First-principles data

lithium beryllium fluoride (LiBe2F5) [C222_1, No. 20] was studied in r2SCAN, where its high-frequency dielectric constant equals 1.77. KPtSi [Pnma] was studied in PBEsol, where its total magnetic moment per atom equals 0.00 μ_B/atom. AuCrSe4 [P2/m] was studied in r2SCAN, averaged at 300 K, where its direction-averaged hole mass equals 0.54 m₀. RbMoO2N [Cm, No. 8] was studied in HSE06, where its computed bandgap energy equals 1.94 eV.